Relaxed structures from a DFT study of N on O's site near the interface of amorphous Al2O3 on amorphous In3GaZn2O8

They can include metastable forms and reference structures, such as a clean host or a free molecule. Learned potentials proposed many of the starting structures, and made any amorphous part.

A periodic cell (Al104Ga20In60NO315Zn40, charge +1), relaxed in HSE06:
540
Lattice="11 11 0 -11 11 0 0 0 26.1985" pbc="T T T"
O 0.332 10.033 0.215
O 0.298 21.026 0.217
O -3.46 9.427 0.257
O 7.521 9.437 0.291
In -2.747 3.503 0.396
O 5.426 7.113 0.369
In -2.789 14.504 0.393
O -5.483 7.142 0.599
In 2.555 3.727 0.659
In 2.571 14.736 0.673
Zn -4.078 11.178 0.819
Zn 6.922 11.216 0.826
Zn -7.44 11.319 0.788
Zn 3.605 11.331 0.778
O -1.772 5.159 1.022
O -1.806 16.163 0.984
Ga -5.298 16.278 0.99
Ga -5.266 5.27 1.058
In 3.443 7.448 1.113
O 1.316 7.694 1.135
In -1.61 9.072 1.089
O -4.992 14.207 1.118
In 3.452 18.444 1.092
O 1.3 18.679 1.13
In -1.619 20.072 1.093
O 6.002 14.198 1.166
O 3.846 5.204 1.406
In 0.092 5.997 1.419
O 3.86 16.203 1.424
In 0.071 16.986 1.425
Zn 0.049 2.4 1.632
Zn 0.05 13.381 1.626
O -1.821 2.244 1.724
O 3.272 9.655 1.746
O -1.822 13.25 1.696
O -7.744 9.648 1.752
O -7.7 13.025 1.917
O 3.297 13.024 1.924
Zn 1.334 9.714 1.957
Zn 1.322 20.675 1.956
O 1.041 3.963 2.273
O 1.029 14.952 2.279
O -1.518 7.463 2.402
O -5.144 11.11 2.442
O 5.847 11.129 2.447
O -1.542 18.459 2.398
O -2.141 10.486 2.573
O 8.852 10.49 2.583
O -10.132 11.78 2.576
O 0.864 11.768 2.58
Zn -2.532 5.71 2.732
O -4.503 16.724 2.674
Zn -2.564 16.713 2.701
O -4.471 5.666 2.758
In -5.632 13.111 2.755
In 5.352 13.129 2.796
O -7.095 7.254 3.145
O 3.949 7.255 3.145
Zn 4.146 5.155 3.407
Zn 4.125 16.183 3.43
Ga -0.682 11.062 3.523
Ga 10.326 11.076 3.502
Ga -8.649 12.527 3.482
Ga 2.342 12.525 3.48
Zn -2.121 13.705 3.53
Zn -2.122 2.706 3.554
O 0.598 6.491 3.611
In -6.743 9.427 3.583
O 0.254 9.421 3.635
In 4.268 9.452 3.582
O 0.563 17.484 3.605
O 0.236 20.42 3.628
O -3.832 12.95 3.936
O -1.547 4.489 4.032
O 7.161 12.962 3.96
O -1.578 15.5 4
Ga -0.777 7.714 4.112
O -6.243 14.491 4.148
Ga -0.808 18.71 4.112
O -4.864 8.921 4.198
O 6.142 8.932 4.183
In -3.745 10.691 4.157
In 7.261 10.701 4.168
O 4.735 14.518 4.198
In 0.663 4.428 4.314
Zn 2.348 7.085 4.302
O -7.473 11.335 4.287
O 3.526 11.344 4.296
In 0.644 15.42 4.317
Zn 2.305 18.091 4.291
O -0.963 1.464 4.618
In -4.557 6.898 4.589
In 6.415 6.909 4.574
O -0.953 12.483 4.602
O 2.695 5.251 4.827
O 2.656 16.262 4.836
O 1.776 2.574 4.886
O 1.776 13.573 4.882
O -2.445 7.138 4.994
O -2.475 18.138 4.992
O -8.07 8.691 5.22
O 2.957 8.69 5.225
Zn 1.197 9.474 5.384
Zn 1.169 20.473 5.384
O -2.159 10.178 5.568
O 8.818 10.168 5.604
In -4.691 13.883 5.597
In 6.324 13.891 5.63
O -4.125 5.001 5.693
O -4.164 16.002 5.653
O -0.152 8.093 5.895
O -0.175 19.087 5.885
Zn -6.673 11.518 6.041
O -4.65 11.498 5.986
O 6.349 11.49 5.998
In -2.057 15.994 6.037
In -2.021 4.975 6.069
Zn 4.33 11.515 6.053
In 3.102 3.891 6.246
In 3.14 14.877 6.204
O 0.133 4.86 6.289
O -5.841 6.932 6.255
O 5.173 6.958 6.276
O 0.083 15.852 6.28
Zn 1.165 1.585 6.522
In 9.162 12.04 6.494
In -1.845 12.057 6.468
Zn 1.176 12.583 6.52
O -6.481 13.406 6.602
O 4.534 13.395 6.618
O -2.887 13.957 6.729
O -2.875 2.949 6.758
In -2.108 8.407 6.814
In -2.13 19.407 6.837
O 1.186 10.649 6.862
O -9.848 10.652 6.861
Zn 0.383 6.577 7.077
In -7.113 8.256 7.104
In 3.896 8.272 7.131
Zn 0.365 17.57 7.061
Zn -5.138 5.479 7.316
Zn -5.152 16.472 7.302
O -0.398 2.04 7.49
O -0.388 12.996 7.5
O -1.64 6.419 7.642
O -6.682 10.289 7.591
O 4.316 10.303 7.614
O -1.669 17.422 7.627
O 2.135 13.829 7.73
O 2.129 2.806 7.758
O 1.784 18.761 7.846
O 1.788 7.769 7.869
O -3.816 8.741 7.931
O 7.175 8.758 7.986
In -4.561 10.758 7.992
In 6.444 10.772 8.01
O 4.16 4.716 8.083
O 4.186 15.716 8.09
Ga 0.935 9.474 8.22
Ga 0.937 20.467 8.218
O -2.643 11.558 8.373
O 8.369 11.56 8.409
In -6.992 13.528 8.701
In 4.011 13.562 8.705
O -0.813 9.169 8.807
In -3.229 13.773 8.826
O -0.812 20.145 8.787
O -4.165 4.849 8.934
O -5.049 12.71 8.928
O 5.966 12.727 8.924
In 7.79 13.781 8.856
O -4.189 15.816 8.905
In 0.371 2.991 9.113
In 0.38 14.014 9.086
O -6.616 8.021 9.194
O 4.363 8.047 9.231
Zn -2.379 16.593 9.233
Zn -2.342 5.604 9.264
O -1.558 3.84 9.718
O -1.562 14.838 9.661
Zn 2.278 7.522 9.817
In -4.434 8.13 9.816
O -9.154 9.64 9.821
O 1.832 9.666 9.829
In -7.021 10.094 9.847
Zn 2.287 18.518 9.793
In 6.547 8.163 9.88
In 3.959 10.12 9.863
In 4.809 5.213 10.046
O -7.706 12.051 9.983
O 3.284 12.089 9.996
In 4.845 16.22 10.06
O -4.91 10.145 10.16
O 6.066 10.192 10.192
In -1.732 11.092 10.158
In 9.28 11.083 10.192
O -0.102 1.291 10.338
Ga -0.85 19.049 10.325
O 1.797 3.774 10.382
O -2.491 7.218 10.414
Ga -0.848 8.088 10.362
O -0.139 12.338 10.352
O 1.847 14.744 10.352
O -2.503 18.199 10.393
O 0.523 6.94 10.639
Zn 1.512 11.45 10.643
O 0.535 17.916 10.598
Zn -9.45 11.426 10.672
O -6.408 14.268 10.717
O 4.636 14.271 10.714
Zn -5.046 12.695 10.94
O -3.038 12.679 10.86
Zn 5.969 12.666 10.927
O 7.982 12.681 10.897
O 3.229 17.337 11.037
O 3.196 6.32 11.054
O 5.985 6.527 11.126
O -4.987 6.562 11.154
O -1.151 9.556 11.534
Ga 2.992 13.77 11.548
O -1.163 20.501 11.518
Ga -8.046 13.817 11.565
In 1.392 5.344 11.834
In -1.764 13.974 11.808
In 1.458 16.329 11.785
In -1.785 2.98 11.887
O -7.291 9.546 12.009
O 3.709 9.547 12.023
Zn -3.15 17.405 12.121
Zn -3.136 6.462 12.179
In -6.52 7.517 12.291
In 4.457 7.496 12.29
O -8.895 12.343 12.316
O 2.086 12.314 12.297
O -0.137 15.023 12.317
O -0.14 3.977 12.432
O -3.102 15.518 12.496
O -3.022 4.587 12.62
O 6.214 8.558 12.7
O -5.662 12.227 12.699
O 5.335 12.242 12.688
O 2.849 4.134 12.848
O -4.823 8.603 12.828
Zn -5.472 10.37 12.804
Zn 5.512 10.351 12.767
O 2.926 15.118 12.809
O -0.956 1.42 13.327
Ga -1.093 9.045 13.329
O -1.01 12.45 13.312
Ga -1.079 19.951 13.295
O -2.333 7.679 13.523
O -2.309 18.559 13.509
Ga 0.862 1.459 13.623
Ga 0.809 12.423 13.569
In -8.539 9.456 13.665
In 2.457 9.48 13.68
O 0.597 8.441 13.781
O 0.621 19.394 13.762
O 0.925 16.691 13.938
O 0.839 5.713 13.987
O 3.389 7.555 14.013
Al -0.013 15.242 14.032
O 3.412 18.535 14.01
Al -0.022 4.22 14.152
Ga -5.142 13.042 14.236
Ga 5.917 13.053 14.201
O -5.375 14.893 14.169
O 5.708 14.898 14.244
Al -3.539 15.217 14.171
Al -3.458 4.221 14.288
Zn 3.887 15.5 14.328
Zn 3.793 4.461 14.387
O 7.725 13.418 14.45
O -3.345 13.459 14.482
In 7.121 8.533 14.561
O 6.373 10.482 14.65
O -9.645 10.964 14.586
O 1.358 10.996 14.604
O 0.983 13.916 14.627
In -3.864 8.611 14.656
O 0.966 2.902 14.766
O 9.416 9.916 14.815
O -4.506 10.603 14.771
O -1.547 15.552 14.815
O -1.559 10.013 14.881
Al 0.764 18.069 14.935
O -1.531 4.475 15.038
Al 0.712 7.113 14.954
In -1.917 12.148 15.229
In 9.158 12.081 15.215
O -3.766 16.715 15.236
O -3.69 5.692 15.38
O -7.932 9.38 15.735
O 3.046 9.392 15.75
Al -7.344 7.641 15.846
Al -2.063 16.941 15.77
O 4.003 5.779 15.899
O -0.841 7.271 15.875
Al 3.593 7.64 15.863
O 5.605 7.668 15.923
O -5.842 12.591 15.937
O 5.269 12.584 15.931
O 4.086 16.777 15.899
O -0.796 18.203 15.854
Al -2.001 5.922 15.969
O -5.35 7.699 15.97
O 1.882 6.887 16.222
O 1.943 17.868 16.204
Al 5.735 5.854 16.275
Al -1.221 8.989 16.334
Al -9.184 10.51 16.286
Al 1.813 10.544 16.316
Al 6.169 11.077 16.27
Al 1.314 13.671 16.343
O 3.056 14.522 16.255
Al -1.238 19.923 16.278
O 2.99 3.546 16.351
Al -5.198 5.866 16.405
Al -4.837 11.174 16.39
Al 1.237 2.643 16.532
O 8.065 8.443 16.582
O -0.626 13.176 16.588
O -0.597 2.062 16.697
O -2.927 8.652 16.688
Al 2.446 16.204 16.684
Al 2.357 5.223 16.758
O 7.843 11.403 16.782
O -8.947 12.127 16.911
O 1.998 12.185 16.928
O 0.749 15.348 16.91
O 0.273 20.68 16.944
O 0.296 9.709 16.985
O -3.276 11.851 16.961
Al -6.492 13.867 17.003
Al 4.568 13.862 16.976
O 0.658 4.314 17.104
O -5.249 15.179 17.078
O 5.745 15.189 17.244
O 5.497 9.852 17.329
Al -0.888 14.747 17.312
O -2.212 15.918 17.279
Al -1.212 3.56 17.429
Al 6.507 8.297 17.433
O -5.498 9.88 17.409
Al -4.457 8.305 17.519
O -2.086 5.145 17.552
O 8.049 13.879 17.834
O -7.127 7.753 17.875
O 3.87 7.766 17.887
O -4.337 6.418 17.959
Al -3.826 15.603 18.037
O -4.363 17.383 17.952
Al -3.718 4.452 18.122
O -8.435 10.217 18.235
O 2.568 10.286 18.196
Al 4.084 9.452 18.306
Al 7.902 12.224 18.346
Al -6.907 9.412 18.354
O 2.558 5.343 18.511
O -6.8 13.014 18.508
O 4.173 13.043 18.472
O 2.62 16.304 18.452
Al 0.869 9.607 18.724
Al -8.479 12.1 18.734
Al -3.21 12.313 18.661
Al 0.808 20.556 18.682
O 1.42 2.549 18.844
Al 2.505 12.163 18.762
O 1.413 13.639 18.912
O -3.613 14.041 18.912
Al 2.748 17.97 18.97
Al 1.111 4.367 19.106
Al 2.824 6.981 19.08
O 6.442 11.642 19.148
O -0.967 14.369 19.053
O 1.29 18.908 19.13
O -0.808 3.479 19.216
O 6.821 8.586 19.18
O 1.401 7.997 19.267
O -4.204 8.527 19.279
O -0.806 9.081 19.325
O -4.621 11.489 19.291
O 9.314 11.852 19.349
Al 1.323 15.384 19.251
O -0.875 20.001 19.302
O -1.706 11.858 19.439
O 0.029 16.591 19.423
Al -0.136 1.828 19.545
O 0.043 5.745 19.488
Al -0.148 12.852 19.548
O -10.262 11.157 19.562
O 0.782 11.246 19.553
Al -3.789 6.8 19.699
Al -3.817 17.938 19.667
N -3.46 15.26 19.84
O -3.498 4.75 19.877
Al -0.318 7.427 19.948
O -2.13 17.608 19.93
Al -0.359 18.316 19.872
Al -1.568 5.04 19.975
O -2.076 6.812 20.046
O 4.524 9.571 20.021
Al -5.999 12.468 20.048
Al 5.04 12.545 19.988
Al -1.575 15.839 19.974
O -6.511 9.308 20.159
Al 9.452 10.315 20.242
Al 6.303 10.015 20.256
Al -1.552 10.312 20.303
Al -4.671 9.933 20.366
O -7.7 11.803 20.426
O 3.303 11.934 20.457
O 3.397 17.763 20.593
O 3.585 6.704 20.669
O -5.101 6.373 20.849
O 1.828 4.275 20.923
O 6.088 6.243 20.869
O 7.926 10.19 21.019
O 5.882 13.861 20.97
O 1.885 15.331 20.998
O -3.06 10.184 21.114
O -5.218 13.707 21.106
O 0.404 1.866 21.287
Al -6.19 7.745 21.306
O 0.395 12.932 21.294
Al -4.825 15.467 21.309
Al 6.128 15.641 21.327
O 5.575 11.397 21.401
O -9.002 9.77 21.548
O 2.015 9.835 21.52
Al -7.266 10.39 21.536
Al 3.756 10.431 21.452
Al -10.099 11.151 21.453
Al 0.924 11.217 21.474
O -5.513 11.263 21.482
O 0.121 18.328 21.584
O -1.175 4.636 21.655
Al 2.923 5.434 21.69
O 0.12 7.43 21.668
O 10.352 10.381 21.736
O -1.131 15.543 21.657
Al 4.972 7.417 21.768
O -0.615 10.422 21.76
Al 2.962 16.528 21.762
O 6.167 8.743 21.913
O -4.84 8.73 21.984
Al 1.321 3.066 22.1
Al 1.354 14.081 22.14
O 4.333 4.522 22.297
Al 6.491 12.708 22.285
O 4.361 15.573 22.277
Al 1.677 8.174 22.392
Al -4.538 12.562 22.374
Al 1.633 19.13 22.394
Al 0.092 5.755 22.547
O -7.404 8.302 22.571
O 3.571 8.38 22.583
Al 7.523 9.587 22.619
Al 0.088 16.72 22.562
Al -3.481 9.537 22.698
O -2.88 13.232 22.718
O 8.141 13.305 22.696
O -3.842 4.861 22.837
O 1.877 6.308 22.804
O -3.828 15.774 22.835
O 1.858 17.323 22.871
Al -2.204 4.103 22.996
O -8.308 13.34 23.014
O 2.736 13.405 23.046
Al -2.201 15.026 22.981
O 0.628 4.04 23.348
O 3.964 10.918 23.279
Al -0.584 9.979 23.443
O -7.108 10.853 23.352
O -10.062 11.352 23.448
O 0.988 11.428 23.433
O 0.639 15.049 23.379
Al -0.596 20.998 23.439
O -2.047 8.876 23.49
Al -6.907 14.28 23.52
Al 4.128 14.364 23.545
O -2.074 19.895 23.457
O 5.129 6.705 23.552
O -4.015 11.037 23.6
O 7.035 11.087 23.558
O -5.484 13.253 23.742
O 5.56 13.335 23.705
O -1.243 16.877 23.746
O -1.208 5.868 23.788
O 0.727 8.813 23.874
Al -8.439 11.797 23.901
Al 2.627 11.83 23.877
O 0.661 19.754 23.851
O -6.038 6.467 24.052
Al -4.489 16.783 24.143
Al -4.51 5.754 24.234
Al -6.907 7.929 24.212
Al 4.105 8.027 24.21
Al 5.399 10.878 24.324
Al -2.469 12.48 24.29
Al 8.487 12.478 24.253
Al -1.797 7.355 24.435
Al -5.65 10.802 24.373
Al -1.798 18.375 24.401
O -1.686 3.352 24.608
O -1.19 11.291 24.584
O 9.774 11.302 24.586
O -1.671 14.317 24.607
O -3.495 7.095 24.843
O -5.657 9.094 24.83
O 5.369 9.161 24.8
O -3.503 18.112 24.812
Al 0.043 3.82 24.974
Al 0.057 14.793 24.997
O 2.792 8 25.341
O -7.044 14.341 25.302
O 3.992 14.37 25.322
O 2.765 19.052 25.343
Al 0.459 0.573 25.391
Al 0.519 11.562 25.363
O 2.334 11.552 25.549
O -4.554 15.647 25.495
O -4.458 4.592 25.571
Al 0.979 8.386 25.627
O -8.725 11.583 25.579
Al -5.362 13.539 25.602
Al 5.674 13.589 25.618
Al 0.956 19.374 25.62
O -3.576 12.771 25.655
O 7.435 12.779 25.662
O -0.774 7.754 25.801
Al -4.501 8.189 25.824
Al 6.513 8.229 25.786
O 5.173 11.767 25.847
O -0.805 18.753 25.795
O 0.404 2.298 25.865
O -5.847 11.726 25.881
O 0.448 13.277 25.868
O 0.995 4.911 25.98
O 0.988 15.901 25.998
